Calculated properties

DFT-PBEsol run on HgZrS3 (R-3c), (11-20) surface, 6.6 Å film finished: surface energy = 0.44 J/m²
MACE-MPA-0 (machine-learned potential) run on La2ScAlO6 (R-3), (11-20) surface, 8.3 Å film finished: surface energy = 1.01 J/m²
DFT-PBEsol run on cubic BAs (F-43m), (110) surface, 21.9 Å film finished: surface energy = 1.70 J/m²
DFT-PBE run on rammelsbergite (NiAs2) (Pnnm), (100) face, t_film = 7.0 Å finished: surface energy = 1.19 J/m²
rigid-ion Morse (force field) run on rhombohedral magnesium zinc oxide Mg3ZnO4 (R-3m), (11-20) face, t_film = 6.0 Å finished: surface energy = 1.98 J/m²
DFT (LDA) run on rhombohedral tin cadmium telluride SnCdTe2 (R-3m), (11-20) face, t_film = 4.3 Å finished: surface energy = 0.29 J/m²
LAK run on tetragonal Al3 As2 Bi1 (I-4m2), (100) face, t_film = 6.2 Å (remark: doubtful: it includes the strain energy of another functional's geometry) finished: surface energy = 0.69 J/m²
PW91 run on orthorhombic intermetallic NbMo (Cmmm), (010) face, t_film = 11.4 Å (remark: doubtful: it includes the strain energy of another functional's geometry) finished: surface energy = 2.39 J/m²